* Ga3AlN4 (Pm), +2.4% uniaxial strain along [010], other dimensions held: GFN1-xTB (tight binding) elastic strain energy 3.894 meV per atom, stress along the uniaxial loading direction (positive for tension) 3.948 GPa